DFT results

crystal & case & functional & remark & ⁶⁷Zn quadrupolar coupling constant C_Q [MHz] \\
\hline
amorphous InGaZnO4 & Zn atom (bonded to 4 O; to 5 O without the defect; 2.42 Å from the defect) at an O vacancy holding one H (charge -1; as H on metal; the missing O was bonded to 1 In, 1 Ga and 2 Zn; nearest metals Ga at 1.7 Å, Zn at 2.0 Å, Zn at 2.4 Å, In at 3.1 Å and Ga at 3.2 Å) & LAK on r²SCAN geometries & such values missed their lab check; a learned potential made the glass; it may ionize in a larger cell; metals trap two of the electrons, and in HSE06 such forms are almost never as stable as charge +1 & 30.1 \\